{"compound": "In4GaAs3Sb2", "space_group": "Cm, no. 8", "system": "neutral As vacancy (site 3 of 3), 30-atom cell", "method": "r2SCAN", "mean outward displacement of first-shell atoms from the defect site [angstrom]": -0.095, "largest atomic shift in the host crystal [angstrom]": 0.831}
{"compound": "Sr3Ta2TiO9", "space_group": "P-3m1", "system": "neutral Ta vacancy, 30-atom cell", "method": "r2SCAN", "mean outward displacement of first-shell atoms from the defect site [angstrom]": 0.131, "largest atomic shift in the host crystal [angstrom]": 0.372}
{"compound": "WMo3Se6Te2", "space_group": "Pm", "system": "neutral Se vacancy (site 4 of 6), 24-atom cell", "method": "r²SCAN+rVV10", "mean outward displacement of first-shell atoms from the defect site [angstrom]": -0.036, "largest atomic shift in the host crystal [angstrom]": 0.073}
{"compound": "Sc12FeAl3", "space_group": "P4/mmm, no. 123", "system": "neutral Fe on the Al site (site 2 of 2), 32-atom cell", "method": "r2SCAN", "mean outward displacement of first-shell atoms from the defect site [angstrom]": -0.045, "largest atomic shift in the host crystal [angstrom]": 0.092}
{"compound": "Fe3Ni20B6", "space_group": "Fm-3m, no. 225", "system": "neutral Ni vacancy (3-fold site), 29-atom cell", "method": "r2SCAN", "mean outward displacement of first-shell atoms from the defect site [angstrom]": 0.034, "largest atomic shift in the host crystal [angstrom]": 0.351}
{"compound": "MgPd5Ga", "space_group": "P4/mmm", "system": "neutral Mg-on-Pd antisite (12-fold site), 28-atom cell", "method": "r2SCAN", "mean outward displacement of first-shell atoms from the defect site [angstrom]": 0.002, "largest atomic shift in the host crystal [angstrom]": 0.135}
{"compound": "HfZrTi2N4", "space_group": "P4/mmm, no. 123", "system": "neutral N vacancy (next to 4 Hf and 2 Ti), 32-atom cell", "method": "r2SCAN", "mean outward displacement of first-shell atoms from the defect site [angstrom]": 0.017, "largest atomic shift in the host crystal [angstrom]": 0.056}
{"compound": "LiAgPb2Cl6", "space_group": "R3, no. 146", "system": "neutral Ag on the Pb site (site 1 of 2), 40-atom cell", "method": "r2SCAN", "mean outward displacement of first-shell atoms from the defect site [angstrom]": -0.093, "largest atomic shift in the host crystal [angstrom]": 0.281}
{"compound": "CaFe2Al3", "space_group": "Cmcm, no. 63", "system": "neutral Al vacancy (8-fold site), 24-atom cell", "method": "PBEsol", "mean outward displacement of first-shell atoms from the defect site [angstrom]": -0.040, "largest atomic shift in the host crystal [angstrom]": 0.416}
{"compound": "HfTaB4", "space_group": "P6/mmm, no. 191", "system": "neutral Ta on the Hf site, 54-atom cell", "method": "r2SCAN", "mean outward displacement of first-shell atoms from the defect site [angstrom]": -0.010, "largest atomic shift in the host crystal [angstrom]": 0.011}
{"compound": "Mg3Ga2O6", "space_group": "R3m, no. 160", "system": "neutral Ga vacancy (5-fold site), 33-atom cell", "method": "r2SCAN", "mean outward displacement of first-shell atoms from the defect site [angstrom]": 0.154, "largest atomic shift in the host crystal [angstrom]": 0.410}
{"compound": "filled skutterudite LaPt4Ge12", "system": "neutral Ge on the Pt site, 34-atom cell", "method": "r2SCAN", "mean outward displacement of first-shell atoms from the defect site [angstrom]": 0.119, "largest atomic shift in the host crystal [angstrom]": 0.123}
{"compound": "Sc4Ir2PdZn", "space_group": "R-3m, no. 166", "system": "neutral Pd on the Zn site, 32-atom cell", "method": "r2SCAN", "mean outward displacement of first-shell atoms from the defect site [angstrom]": -0.010, "largest atomic shift in the host crystal [angstrom]": 0.017}
{"compound": "Rh3Pt13", "space_group": "Amm2, no. 38", "system": "neutral Rh vacancy (next to 11 Pt and 1 Rh), 32-atom cell", "method": "r2SCAN", "mean outward displacement of first-shell atoms from the defect site [angstrom]": -0.048, "largest atomic shift in the host crystal [angstrom]": 0.061}
{"compound": "AgIn3As2Se2", "space_group": "P-4m2", "system": "neutral As vacancy, 32-atom cell", "method": "r2SCAN", "mean outward displacement of first-shell atoms from the defect site [angstrom]": -0.243, "largest atomic shift in the host crystal [angstrom]": 0.262}
{"compound": "AlB6P5As2", "space_group": "Cm, no. 8", "system": "neutral Al on the P site (site 2 of 5), 42-atom cell", "method": "r2SCAN", "mean outward displacement of first-shell atoms from the defect site [angstrom]": 0.155, "largest atomic shift in the host crystal [angstrom]": 0.404}